Computed values

When HfZr2S2Se4 [P3m1, #156] (under an applied pressure of 1.5 GPa) is calculated with rVV10, the V/N is 24.0 A^3/atom.
When Ga5Al2As4Sb3 [R3m] (-1.5% biaxial strain in the (10-10) plane, other dimensions held) is calculated with HISS, the theoretical bandgap is 0.66 eV.